{"formula": "monoclinic HfO2", "sg": "P21/c", "case": "Lu on Hf's site, charge +1, spin 1, about C1 symmetry, nucleus: Lu with 7 O at 2.15 to 2.35 Å, part of the defect, 2.35 Å from the atom with the most spin", "xc": "DD-PBE0 on HSE06 geometries", "remark": "a lower, rearranged state exists; the isotropic part lacks core polarization", "A_iso(¹⁷⁵Lu) [MHz]": -19.2, "anisotropic ¹⁷⁵Lu hyperfine constant b (A∥ = a + 2b) [MHz]": 2.49}
{"formula": "C", "sg": "Fd-3m", "case": "B on C's site next to B on C's site, charge -1, spin 1/2, about D3d symmetry, nucleus: C with 4 C at 1.53 to 1.55 Å, 2.54 Å from the atom with the most spin, mean of 12 alike", "xc": "PBEsol on HSE06 geometries", "¹³C isotropic hyperfine parameter a_iso [MHz]": -0.20, "dipolar part of the ¹³C hyperfine interaction, (A∥ − A_iso)/2 [MHz]": 0.52, "spin density integrated over the atom's Voronoi cell [electrons]": 0.003}
{"formula": "gallium phosphide", "case": "Te_P–V_Ga, charge -1, spin 1/2, about Cs symmetry, nucleus: Ga with 4 P at 2.35 to 2.38 Å, 2.35 Å from the atom with the most spin", "xc": "DD-PBE0 on HSE06 geometries", "spin density integrated over the atom's Voronoi cell [electrons]": 0.007}
{"formula": "cobalt disilicide", "sg": "Fm-3m, no. 225", "case": "(111) cleavage with Ta replacing Co atoms at the fracture plane, CaF2-type structure, Ta areal density 2.05 nm⁻² or 1 per 4 in-plane primitive cells, neutral supercell, cut between layers spaced 1.53 Å, Si outermost on both faces", "xc": "RPBE on rescaled r²SCAN geometries", "remark": "not checked against measurements", "change in rigid work of separation per Ta atom relative to the pure crystal [eV]": -0.31, "ideal cleavage strength (rigid separation, estimated at the opening where the r2SCAN stress peaks) [GPa]": 24.8, "estimated change in peak cohesive stress (σ_max − σ_max,pure)/σ_max,pure at the r2SCAN peak-traction opening [%]": -1.6}
{"formula": "C₂H₅* on Mo(110) at an EtCp precoverage of 2.3 nm⁻²", "case": "slab cell with a surface area of 1.75 nm²", "xc": "r²SCAN+rVV10//rev-vdW-DF2", "remark": "the same calculation in rev-vdW-DF2 missed its lab check on clean surfaces; the clean surface's cell may differ in width", "change in adsorption energy relative to the clean surface (positive = weaker binding) [eV]": 0.54}
{"formula": "rearranged form of amorphous SiO2 with free OH, then modified (added HF: 5.5 per nm²)", "case": "recoil ejection of HF from the surface, kick along the outward normal to the group HF as a whole, which has no covalent bonds to the surface and whose F lies 2.78 Å below the highest atom, 1.45 nm² cell at 0 K, one trajectory after a recoil of 1.144 eV", "xc": "r²SCAN molecular dynamics", "remark": "may be off, as the trajectory didn't conserve energy well; a learned potential made the glass", "magnetic moment summed over the atomic spheres of the HF at 16.3 fs [Bohr magnetons]": 0.00, "magnetic moment summed over the atomic spheres of the HF at 32.8 fs [Bohr magnetons]": 0.00, "magnetic moment summed over the atomic spheres of the HF at 49.3 fs [Bohr magnetons]": 0.00, "magnetic moment summed over the atomic spheres of the HF at 68.8 fs [Bohr magnetons]": 0.00, "magnetic moment summed over the atomic spheres of the HF at 88.3 fs [Bohr magnetons]": 0.00, "magnetic moment summed over the atomic spheres of the HF at 109.3 fs [Bohr magnetons]": 0.00}
{"formula": "P42/nmc-phase Hf₀.₅Zr₀.₅O₂ whose cation sites are 6.25% Y and whose anion sites are 3.12% Cl", "case": "zero external stress, random alloy modelled by one Hf₁₅Zr₁₅Y₂O₆₂Cl₂ SQS", "xc": "r²SCAN+rVV10", "remark": "this method missed its lab check; the tetragonal cell is distorted, and is tetragonal only on average", "orientationally averaged static dielectric constant, clamped cell": 48.6, "lowest principal static dielectric constant at constant strain": 19.8, "intermediate principal value of the clamped static dielectric tensor": 56.0, "ε_max^S (static, largest principal value)": 70.1}
{"formula": "missing N atom near the interface of an Al₂SiO₅ film on GaN(0001)", "case": "0.8 Å into GaN from interface 2, N-polarity (000-1) face of GaN touching Al₂SiO₅, 3 bonds to Ga and 1 to Si", "xc": "HISS", "remark": "one site in one model; a metastable level in HSE06; includes a wider rearrangement of the stack; the same calculation in HSE06 missed its lab check", "+3/+2 CTL relative to the GaN VBM [eV]": 1.17, "+2/+1 CTL relative to the GaN VBM [eV]": 1.08, "+1/0 CTL relative to the GaN VBM [eV]": 3.88}
{"formula": "vitreous ZrO₂", "case": "reaction Zr-O + H2S → Zr-SH + H-O of one molecule with one Zr-O bond, at the saddle point of the reaction at a single typical 2.04 Å bond, target Zr 6-fold coordinated by O, leaving O 3-fold by Zr at 106° and 142° to the bond", "xc": "r²SCAN+rVV10", "remark": "a learned potential made the glass; other bonds change too; the attacked bond doesn't fully break", "Bader atomic charge Q of the attacked zirconium centre [e]": 2.63, "AIM charge on the departing oxygen atom [e]": -1.28, "net Bader charge on the reacting molecule's S [e]": -0.28, "QTAIM charge of the transferred H atom [e]": 0.30}
{"formula": "titanium monosilicide", "sg": "Pnma, no. 62", "case": "Ni in solid solution, element-rich limits at μ_i = μ_i(pure element) or where a vacancy formation energy reaches zero, other compounds neglected", "xc": "optB86b-vdW on r²SCAN geometries", "remark": "not checked against measurements", "equilibrium interstitial diffusion activation energy Q in the Ti-rich limit, measured from its lowest-energy site [eV]": 4.03, "equilibrium interstitial diffusion activation energy Q in the Si-rich limit, measured from its lowest-energy site [eV]": 2.60}
{"formula": "InGaZnO₄ (amorphous, low density, 5.24 g/cm³)", "case": "O atom (neighbours Ga at 1.75 Å (which has 3 O), Ga at 1.90 Å (4 O), Zn at 1.96 Å (4 O); 2.95 Å from the defect) at an O vacancy (charge +2; the missing O was bonded to 2 In and 1 Ga; nearest metals In at 2.4 Å, Ga at 2.5 Å, In at 2.6 Å, Ga at 3.2 Å and In at 3.4 Å), 1 eV broadening, energies calibrated against the measured ZnO peak", "xc": "r²SCAN with a full core hole", "remark": "such values missed their lab check; a learned potential made the glass", "O K-edge absorption onset at a cross section of 0.25 Mb [eV]": 531.31, "center of gravity of the O K-edge absorption from 528 to 548 eV [eV]": 538.70, "O K-edge XAS peak position (1st of 4 peaks) [eV]": 531.8, "position of the 2nd of 4 oxygen K-edge absorption peaks [eV]": 533.5, "position of the 3rd of 4 oxygen K-edge X-ray absorption peaks [eV]": 535.5, "4th peak energy in O K-XANES (of 4 peaks) [eV]": 537.6}
{"formula": "amorphous In-Ga-Zn oxide (In:Ga:Zn = 1:1:2)", "case": "In atom (with a share of the trapped electrons; neighbours O at 2.23, 2.23 and 2.33 Å; nearest metal Zn at 2.84 Å; 2.91 Å from the defect) at interstitial H (charge -1; as a hydroxyl; nearest metals Ga at 2.3 Å, Ga at 2.4 Å, In at 2.8 Å, In at 2.8 Å and Zn at 2.9 Å)", "xc": "r2SCAN", "remark": "such values missed their lab check, which had only other elements; a learned potential made the glass; it may ionize in a larger cell; metals trap two of the electrons, and in HSE06 such forms are almost never as stable as charge +1; includes a lasting rearrangement of the glass; the sign means little, as η is near 1", "¹¹⁵In nuclear quadrupole coupling constant (C_Q) [MHz]": 194, "EFG tensor asymmetry": 0.93}
{"formula": "3-atom Al cluster on the clean buckled-dimer Ge(100)-p(2×2) surface", "case": "putative global minimum, unreacted with the surface", "xc": "r²SCAN+rVV10", "remark": "this method missed its lab check; may include a change of the surface itself; the intact adatom is only metastable", "cluster binding energy per atom vs. separated adatoms on the surface (positive = bound) [eV]": 0.58, "energy cost of splitting off one atom as an isolated adatom [eV]": 0.48}
{"formula": "theta-alumina", "case": "V_O–Hᵢ, charge 0, spin 1/2, on the O site with 3 Al at a mean 1.79 Å, about Cs symmetry, nucleus: O with 3 Al at 1.76 to 1.86 Å, 1.76 Å from the atom with the most spin, mean of 2 alike", "xc": "HSE06", "remark": "this charge is never the stable one", "atomic p spin population ρ_p (PAW sphere) [electrons]": 0.023}
{"formula": "the reaction IrCp(CO)2* + O* → Ir(CO)2* + cyclo[CH(O)CHCHCHCH]* on Ir(100)", "xc": "RPBE//rev-vdW-DF2", "remark": "this method puts whole depositions too far uphill; an adsorbate's ring lies on the surface, and has nearly left its metal", "surface reaction energy ΔE, each adsorbate in its own cell [eV]": -0.06}
{"formula": "GeH(OH)₂-GeH₃ + F⁻ + NH₄⁺ in water, Ge-Ge bond cleavage (cluster model of germanium)", "case": "3 additional explicit water molecules, 1 M preassociated etchant, direct pathway without adduct formation", "xc": "ωB97M-V/C-PCM//B3LYP-D4", "remark": "this method missed its lab check; ωB97M-V's barriers for Ge and SiGe are far above those from measured etch rates", "ΔG‡ at 25 °C (maximum rise in G from the reactants or any prior minimum) [kJ/mol]": 114.4, "decadic logarithm of the Eyring–Polanyi rate per bond in s⁻¹ at 25 °C with the pre-formed etchant complex at 1 mol dm⁻³": -7.2}
{"formula": "freestanding (111)-oriented Hf₀.₅Zr₀.₅O₂ thin film 8 cation layers thick, cut from the ferroelectric orthorhombic Pca2_1 phase", "case": "P ∥ c, alt. Hf/Zr planes, O swapped for 2 F on both sides, 4× per side per 45 Å²", "xc": "r²SCAN+rVV10", "remark": "not checked against measurements", "Δd_7,8/d_bulk (cation layers counted from the positive-polarization face) [%]": 14.4}
{"formula": "4H-SiC (P63mc) with Sb on 0.781% of the C sites (3.8×10²⁰ cm⁻³)", "case": "periodic array of neutral dopants, site beside 4 Si (hexagonal), at the undoped r2SCAN lattice, site symmetry 3m, no spin-orbit coupling", "xc": "TASK on r²SCAN geometries", "remark": "the same calculation in HSE06 missed its lab check; another form is close in energy, and other methods may prefer it", "electron optical mass (pristine host, rigid-band model, same carrier concentration) [m₀]": 0.391, "unscreened ħω_p (undoped host, rigid bands, same electron concentration) [eV]": 1.15}
{"formula": "2-atom cobalt cluster adsorbed on the (2×1)-reconstructed Si(100) surface passivated by one OH and one H per dimer, with all OH aligned on one side of the row", "case": "putative ground state, reactive adsorption included", "xc": "rev-vdW-DF2", "remark": "the same calculation in r2SCAN+rVV10 missed its lab check; an atom lies within the surface; it reacts with the surface, and a lower structure may well be missing", "ΔE per atom relative to bulk metal [eV]": 1.40, "binding energy per atom relative to free atoms (positive = bound) [eV]": 3.77}
{"formula": "dimerized Si₀.₅Ge₀.₅(100)-(2×1) with all dimer atoms singly capped by hydrogen", "case": "etch step (*Ge)GeH3 + *Ge-H → *Ge + *Ge + GeH4(g) (GeH4 leaving, with a neighbour's H; once the site has reacted with 2 H2), A_cell = 1.22 nm²", "xc": "r²SCAN+rVV10", "remark": "one random arrangement of the alloy; so low a frequency is only rough", "transition-state imaginary frequency ν‡ (lower limit) [cm-1]": 187}
{"formula": "rutile SnO2", "sg": "P42/mnm", "case": "Ca on Sn's site, net spin 3 μB at charge +1 and 2 μB at charge 0", "xc": "r2SCAN", "remark": "the spin is unsure; a lower electronic state was found; one charge would lose its carrier to a band; such values missed their lab check", "emission linewidth at 0 K for electron capture by the +1 charge state [eV]": 0.35}
{"formula": "β-Si3N4(0001) with 6.0 NH2 and 6.0 NH per nm²", "case": "reaction N-H* + FeCp2 → N-Fe(C5H5)* + CpH (first ligand exchange), 1.50 nm² cell", "xc": "ωB97M-V//r²SCAN+rVV10", "remark": "not checked against measurements", "adsorption energy before reaction (negative if bound) [eV]": -0.57, "reaction energy from separated reactants to separated products [eV]": 1.25, "E(separated products, best site found) − E(separated reactants) [eV]": 0.83}
{"formula": "isolated slab with 6 metal-atom layers built from bulk P21/c ZrO₂ in the (111) orientation", "case": "unpassivated, 1 Si on Zr sites per 49 Å² surface cell, dopants in the central layers", "xc": "one-shot HSE06 on r²SCAN+rVV10 orbitals and geometries", "remark": "not checked against measurements", "solution energy with α-cristobalite consumed and monoclinic ZrO₂ released [eV per Si]": 2.209}
{"formula": "Ti at the coincidence interface of Rh(111) with Ti(0001)", "case": "one impurity atom per 1.00 nm², near-coincidence match of 16:13 surface cells, in-plane rotation 13.9°, misfit accommodated by straining the titanium 1.6% and 1.6%", "xc": "PBEsol", "remark": "the same calculation in r2SCAN missed its lab check; an idealized interface, with no sites tried inside the Ti; the conductor would break within itself first", "effect of solute on work of separation, per solute atom, Rice-Wang (positive = cohesion-enhancing, negative = embrittling), Ti-side fracture surface carrying the solute [eV]": 3.15}
{"formula": "AlN (space group P6_3mc) doped with 6.7×10²⁰ cm⁻³ of O replacing 1.39% of the N atoms", "case": "neutral dopants on a regular lattice, r2SCAN cell of the dopant-free crystal, SOC off", "xc": "TASK on r²SCAN geometries", "remark": "not checked against measurements", "M_rms·V_cell for dopant scattering of electrons (q = 0.42 Å⁻¹, states 0.50 eV from E_c) [eV Å³]": 260}
{"formula": "3C-silicon carbide", "sg": "F-43m, no. 216", "case": "V_Si–Hᵢ, lowest-energy structure taken separately for each charge", "xc": "DD-r²SCAN", "remark": "the spin is unsure; not checked against measurements", "algebraically smallest eigenvalue of P_ij, the elastic dipole tensor, in the 0 charge state (positive if the crystal expands) [eV]": 4.4, "second-largest principal component of the elastic dipole tensor for charge state 0 (positive if the defect expands the lattice) [eV]": 6.1, "largest principal value of the elastic dipole tensor in charge state 0 (positive for lattice expansion) [eV]": 7.0}
{"formula": "gaseous GaF3(SMe2)", "case": "name: (dimethyl sulfide)trifluorogallium", "xc": "CCSD(T)//ωB97X-D3(BJ)", "remark": "not checked against measurements", "vertical ionisation energy (VIE) [eV]": 11.25, "adiabatic ionization energy (cation is a weakly bound complex of fragments) [eV]": 9.63, "AEA (anion consists of loosely bound fragments) [eV]": 1.19, "vertical photodetachment energy of the anion (loosely associated fragments) [eV]": 4.99}
{"formula": "oxidative attack of H₂O₂ together with HCl on the Si–Si bond of the silicon model cluster Si(SiH₃)₃-SiH₃ in water", "case": "3 extra waters included explicitly, relative to the preassociated etchant at 1 M, single-step oxidation path", "xc": "r²SCAN-D4/SMD//B3LYP-D4", "remark": "this method missed its lab check", "Gibbs free energy of association of the separated reactants into the reactant complex at 25 °C [kJ/mol]": 31.6, "ΔG‡ (separated-reactant reference), 2 Si-O bonds form while Si-Si and O-O break and 2 H transfer, 25 °C [kJ/mol]": 96.2, "Gibbs free energy of the product complex relative to the separated reactants at 25 °C [kJ/mol]": -431.5}
{"formula": "near-interface H interstitial in GeO₂/Ge(111)", "case": "distance to interface 1 = 1.5 Å, in a-GeO₂, CN(O) = 1 at q = +1, CN(O) = 1 at q = -1", "xc": "HSE06", "remark": "one site in one model; the H stays a proton, with its electrons on the stack's own atoms", "net spin magnetic moment in charge state -1 [Bohr magnetons]": 0.00, "shortest bond distance from the H atom, to a neighbouring O, charge state -1 [angstrom]": 0.975, "intrinsic atomic orbital (IAO) partial charge of H in charge state -1 [e]": 0.37}
{"formula": "a single Y adatom on θ-TaN(0001), with a full layer of NH in the places of the next N", "xc": "transition-state theory on r²SCAN+rVV10", "remark": "this method missed its lab check on barriers; it has partly or wholly broken a bond of the surface; the program warned about an electronic state; the slab's magnetism may be an artefact; an idealized termination; the prefactor is assumed, and may be tenfold off", "single-path hopping rate in the most favorable direction at 25 °C [s⁻¹]": 2e-15, "single-path hopping rate in the most favorable direction at 100 °C [s⁻¹]": 8.5e-10, "single-path hopping rate in the most favorable direction at 250 °C [s⁻¹]": 0.0024, "single-path hopping rate in the most favorable direction at 400 °C [s⁻¹]": 9.4}
{"formula": "single Rh adatom at a type-A step edge (square microfacet) of Pd(111)", "xc": "transition-state theory on r²SCAN+rVV10 with PBEsol's prefactor", "remark": "this method missed its lab check on barriers; the adatom is metastable, as it's lower once it enters or rearranges the surface; the slab's magnetism may be an artefact; only a scale, as the barrier is under 3 kT", "hop frequency per pathway on the terrace at 25 °C [s⁻¹]": 3e+11, "hop frequency per pathway on the terrace at 100 °C [s⁻¹]": 4.5e+11, "hop frequency per pathway on the terrace at 250 °C [s⁻¹]": 7.1e+11, "hop frequency per pathway on the terrace at 400 °C [s⁻¹]": 9.2e+11}
{"formula": "polar orthorhombic (Pca21) HfO₂ with Lu on 6.25% of the cation sites and compensating vacancies on 1.56% of the O sites", "case": "film orientation (001), biaxial strain +2%, alloy model: one Hf₃₀Lu₂O₆₃ SQS, domain state: single, tensor axes: 1 = long axis, 3 = P direction from the fluorite reference", "xc": "LDA", "remark": "not checked against measurements", "C11 [GPa]": 323, "C22 [GPa]": 379, "C33 [GPa]": 358, "C23 [GPa]": 119, "C13 [GPa]": 102, "C12 [GPa]": 111}